crystal & system & functional & remark & E$_{a}$ for permeation (highest transition state on the easiest route through the glass vs. the free gas) [eV] & overall diffusion barrier along the optimal minimum-energy path (MEP) through the glass, referenced to the lowest-energy site [eV] \\
\hline
As$_{2}$Se$_{3}$ (amorphous) & one NH3 molecule, at the limiting aperture of a single model cell, centered 2.41 Å from the closest atom of the undeformed glass, with a nearest contact of 2.35 Å from diffusant H to network Se & r2SCAN on r2SCAN+rVV10 geometries & not checked against measurements; a learned potential made the glass; a lower path may be missing & 0.60 & 0.89 \\
GeSe$_{2}$ (amorphous) & one N2 molecule, at the limiting aperture of a single model cell, centered 2.02 Å from the closest atom of the undeformed glass, with a nearest contact of 3.01 Å from diffusant N to network Se & r2SCAN on r2SCAN+rVV10 geometries & not checked against measurements; a learned potential made the glass & 0.90 & 0.81 \\